* LiF5 (I4_1/amd, No. 141): DFT-r2SCAN E_f -0.8 eV per atom
* TaNb2Si6 (C222, No. 21): DFT-HSE06 computed VBM–CBM gap 0.0 eV
* HfPd (P4/nmm, No. 129): PET-MAD-S 1.6 (machine-learned potential) C44 57.60 GPa, Hill-averaged Poisson ratio 0.338, longitudinal sound speed in the polycrystalline material 3.651 km/s, isotropic aggregate V_S 1.808 km/s, Debye temperature from elastic wave velocities 229.3 K
* NbWCN (P3m1, No. 156): revTPSS computed VBM–CBM gap 0.0 eV
* ScInGaCoO6 (R3): DFT-PBEsol computed VBM–CBM gap 1.3 eV
* Ti2TaMoCu2 (P4mm, No. 99): DFT-r2SCAN incompressibility 169 GPa
* Hf2PdZn (Fm-3m, No. 225): WC DOS near E_F (about ±0.2 eV) 1.240 states/eV per atom, Fermi velocity averaged over the Fermi surface 3.096 10⁵ m/s
* YAl2BN4 (P2/m, No. 10): MS0 hole effective mass (harmonic mean over directions) 0.457 m₀
* MoSi3C4 (Pmm2, No. 25), Pm order: DFT-PBEsol cell volume per atom 11 A^3/atom
* Bi2GaSbTe6 (P1): rVV10 relative energy taking the Pm atomic ordering with 30% unlike-species pairs as zero -12.84 meV/atom
* ZrTiS6 (P-1, No. 2): SevenNet-0 (machine-learned potential) (remark: doubtful: it includes the strain energy of another functional's geometry) E_f -1.1 eV per atom
* In2GaAlAs4 (I-42m): DFT-PBEsol E_f -0.3 eV per atom
* LiGeBiSe3 (Pm): DFT-r2SCAN relative energy taking the P3m1 atomic ordering with 33% unlike-species pairs as zero 15.36 meV/atom
* Ta2WMo6 (C2/m, No. 12): HISS cell volume per atom 16 A^3/atom
* Sr2AgAuBi2 (P-4m2), -2% uniaxial strain along [100]: PET-OMat-S (machine-learned potential) cell volume per atom 31 A^3/atom
* BaPbMnO4 (Fmm2, No. 42), on the lattice of BaCaMnO4: DFT-HSE06 largest local magnetic moment (spin contribution) 2.848 Bohr magnetons